Calculated properties

MS-B86bl gives a neutral Mn vacancy (site 2 of 2) in Mn2FeTaO6 (R3) (40-atom cell) a net spin moment of the cell of 23 μB and a largest spin moment on one atom of 4.480 μB. v2-sregTM gives a (110)-oriented surface of Rh4Cr (I4/m, No. 87) (slab thickness = 12.6 Å) a net magnetic moment of 0.3 μB per atom.